DFT results

Formula & Space group & Functional & Spectral position of the reflectivity minimum [nm] & Reflectivity at the bottom of the spectral dip [%] \\
\hline
YMg$_{2}$Sn$_{2}$ & Cmcm, no. 63 & r²SCAN & 660 & 59 \\
Sc4Ru2CuAl & R-3m & r²SCAN & 670 & 40 \\
BaPtSn2Si & I4mm & r²SCAN & 740 & 48 \\
LaZnSn & P$\bar{6}$m2, no. 187 & r²SCAN & 620 & 40 \\